{"formula": "orthorhombic CuW", "sg": "Cmme, No. 67", "case": "(110) surface plane, 10.2 Å film", "xc": "PBE", "remark": "doubtful: it includes the strain energy of another functional's geometry", "surface energy [J/m2]": 2.43}
{"formula": "monoclinic ordered TiSi0.5Ge0.5", "sg": "Pm, No. 6", "case": "neutral V(Ti) defect (site 6 of 8), 32-atom cell, from the pure elements", "xc": "r²SCAN", "remark": "doubtful: it includes the strain energy of another functional's geometry", "formation energy [eV]": 1.62}
{"formula": "cubic ZnAg3", "sg": "Pm-3m, No. 221", "case": "(111) surface plane, 9.2 Å film", "xc": "PBEsol", "mean distance to the nearest neighbour [Å]": 2.805, "distance between the film's outermost nuclei [Å]": 6.921, "shortest distance between two atoms [Å]": 2.795}
{"formula": "monoclinic ZrHfSe2Te2", "sg": "P2/m, No. 10", "case": "sheet, 1 layer", "xc": "PBE+D3(BJ)", "remark": "doubtful", "density of states within about 0.2 eV of the Fermi level [states/eV per atom]": 0.185}